DFT results

calcium cadmium oxide (Ca2CdO3), thin film exposing the (001) face, roughly 10 Å in thickness, corresponding to a {110} face of the cubic parent / HSEsol / electron affinity (EA): 1.56 eV
In3Ga2P4Sb [R3m], (11-20) face, slab thickness = 6.2 Å / DFT-PBEsol / electron affinity (EA): 4.76 eV